formula	case	method	remark	vertical level above valence band of orthorhombic Hf0.5Zr0.5O2 (charge 0 to +1) [eV]	relaxation energy after the vertical transition (charge 0 to +1) [eV]	mass-weighted displacement ΔQ between the charge states (+1/0) [amu^½ Å]
H interstitial defect in the vicinity of the orthorhombic Hf$_{0.5}$Zr$_{0.5}$O$_{2}$(100)/a-SiO$_{2}$ interface	6.2 Å into the orthorhombic Hf0.5Zr0.5O2 from interface 2, bonded to 1 O at charge +1, bonded to 1 Hf + 1 Zr at charge -1	HSE06	one site in one model; a metastable level; the H stays a proton, with its electrons on the stack's own atoms; its depth differs with its charge; this method missed its lab check; includes rebonding	3.95	1.35	6.3